Simulation summary

Compound  Symmetry  Functional  Result
LaZnGe  I4_1md  DFT (r2SCAN)  number of 5d electrons per lanthanum atom in filled states 2.3; DOS-weighted average of E − EF over occupied La 5d states -1.91 eV; number of 4f electrons per lanthanum atom in filled states 0.1; DOS-weighted average of E − EF over occupied La 4f states -1.57 eV; number of 3d electrons per zinc atom in filled states 9.9; DOS-weighted average of E − EF over occupied Zn 3d states -7.44 eV
PtGeAs  Pbca  DFT (r2SCAN)  number of 5d electrons per platinum atom in filled states 8.8; normalized first moment of the occupied Pt 5d projected density of states about the VBM -4.31 eV; number of 4s electrons per germanium atom in filled states 1.5; normalized first moment of the occupied Ge 4s projected density of states about the VBM -8.70 eV; number of 4p electrons per germanium atom in filled states 2.5; normalized first moment of the occupied Ge 4p projected density of states about the VBM -3.98 eV
ordered Sc3GeSe1.5S0.5  C2/m  DFT (r2SCAN)  number of 4p electrons per selenium atom in filled states 4.8; DOS-weighted average of E − EF over occupied Se 4p states -4.71 eV; number of 3p electrons per sulfur atom in filled states 4.8; DOS-weighted average of E − EF over occupied S 3p states -5.39 eV
C4H6MnO6  P212121  r²SCAN+U+rVV10  number of 3d electrons per manganese atom in filled states 5.2; normalized first moment of the occupied Mn 3d projected density of states about the VBM -1.95 eV; number of 1s electrons per hydrogen atom in filled states 0.5; normalized first moment of the occupied H 1s projected density of states about the VBM -6.62 eV; number of 2p electrons per carbon atom in filled states 2.2; normalized first moment of the occupied C 2p projected density of states about the VBM -6.16 eV
Hf3CoCu2Al3  P-62m  DFT (r2SCAN)  number of 3p electrons per aluminum atom in filled states 2.5; DOS-weighted average of E − EF over occupied Al 3p states -3.09 eV
Mg4Ga2Bi  I-4m2  DFT (r2SCAN)  number of 4s electrons per gallium atom in filled states 1.7; DOS-weighted average of E − EF over occupied Ga 4s states -6.04 eV; number of 4p electrons per gallium atom in filled states 3.1; DOS-weighted average of E − EF over occupied Ga 4p states -2.72 eV; number of 6s electrons per bismuth atom in filled states 1.9; DOS-weighted average of E − EF over occupied Bi 6s states -11.31 eV
Sr2MgPd4Sn3  P-4m2  DFT (r2SCAN)  number of 4d electrons per palladium atom in filled states 9.5; DOS-weighted average of E − EF over occupied Pd 4d states -3.20 eV; number of 5s electrons per tin atom in filled states 1.5; DOS-weighted average of E − EF over occupied Sn 5s states -7.57 eV; number of 5p electrons per tin atom in filled states 3.1; DOS-weighted average of E − EF over occupied Sn 5p states -2.64 eV
Na2NbReO6  P2_1/c  DFT (r2SCAN)  number of 4d electrons per niobium atom in filled states 2.7; DOS-weighted average of E − EF over occupied Nb 4d states -5.78 eV; number of 5d electrons per rhenium atom in filled states 4.3; DOS-weighted average of E − EF over occupied Re 5d states -5.63 eV; number of 2p electrons per oxygen atom in filled states 4.9; DOS-weighted average of E − EF over occupied O 2p states -5.07 eV